## gas-phase ion-pair formation e⁻ + AcOEt → CH3CH2OCO⁺ + CH3⁻ + e⁻, parent molecule: ethyl acetate
ωB97M-V//ωB97X-D3(BJ) results
remark: not checked against measurements
thermochemical threshold energy at 0 K: 10.92 eV

## gas-phase negative ion formation via e⁻ + VO2Br → VO2⁻ + Br
CCSD(T)//ωB97X-D3(BJ) results
remark: not checked against measurements; some of this molecule's thresholds have a large triples correction
thermochemical threshold energy at 0 K: 1.97 eV

## gas-phase ion-pair formation e⁻ + SiMe2F(NHSiMe3) → SiMeF(NHSiMe3)⁺ + CH3⁻ + e⁻
ωB97M-V//ωB97X-D3(BJ) results
remark: not checked against measurements
thermochemical threshold energy at 0 K: 9.97 eV

## gas-phase negative ion formation via e⁻ + WO2(OH) → WO(OH)⁻ + O
B2GP-PLYP-D3(BJ)//ωB97X-D3(BJ) results
remark: not checked against measurements; a ground state's spin is unsure
thermochemical threshold energy at 0 K: 5.96 eV

## dissociative ionization of gaseous Ga(OH)3 to Ga(OH)2⁺ + OH + 2e⁻ by electron impact
r²SCAN-D4//ωB97X-D3(BJ) results
remark: not checked against measurements
thermochemical threshold energy at 0 K: 12.05 eV

## dissociative ionization of gaseous RhI(CO)3 to RhI(CO)2⁺ + CO + 2e⁻ by electron impact
r²SCAN-D4//ωB97X-D3(BJ) results
remark: not checked against measurements
thermochemical threshold energy at 0 K: 10.30 eV

## the gas-phase dissociative ionization e⁻ + Si(NMe2)2(OEt) → Si(NMe2)2⁺ + OEt + 2 e⁻
r²SCAN-D4//ωB97X-D3(BJ) results
remark: not checked against measurements; a structure keeps a stray imaginary mode
thermochemical threshold energy at 0 K: 10.16 eV

## gas-phase dissociative electron attachment e⁻ + GaCl2(NMe2) → GaCl(NMe2) + Cl⁻
CCSD(T)//ωB97X-D3(BJ) results
remark: not checked against measurements
thermochemical threshold energy at 0 K: 0.87 eV